Calculated properties

## Ag2CuZnF6 (space group #14)
r2SCAN+U results
maximum spin moment within an atomic sphere: 0.80 Bohr magnetons
energy of the lowest competing magnetic order relative to the lowest altermagnetic order: -1.8 meV per magnetic atom

## Na2BiInSe4 (space group #10)
r2SCAN+rVV10 results
number of 4p electrons per selenium atom in filled states: 4.8
occupied Se 4p band centre relative to the VBM: -1.99 eV

## BaZn4Sn12 (space group #204)
r2SCAN results
Im ε_inter at ħω = 0.5 eV: 145
Im ε_inter at ħω = 0.75 eV: 128
Im ε_inter at ħω = 1 eV: 71
Im ε_inter at ħω = 1.25 eV: 42
Im ε_inter at ħω = 1.5 eV: 32
Im ε_inter at ħω = 2 eV: 26

## YScMg2 (space group P4/mmm)
r2SCAN results
magnetic moment at the Y site: -0.06 Bohr magnetons
magnetic moment at the Sc site: 0.21 Bohr magnetons

## KVH2Cl8 (space group #2)
r2SCAN+rVV10 results
heat of formation: -1.22 eV per atom

## LaNiCuGaSn (space group #129)
r2SCAN results
heat of formation: -0.56 eV per atom

## Ag6(BO4)(SO4) (space group I41/amd)
r2SCAN results
atomic volume: 12.6 Å^3/atom

## CsLi2Br3 (space group #71)
r2SCAN+rVV10 results
linear pressure coefficient of E_g: 158 meV/GPa
calculated dE_g/d ln V: -3.29 eV
calculated volume deformation potential of the minimum direct band gap: -3.29 eV
bulk modulus under hydrostatic loading: 20.8 GPa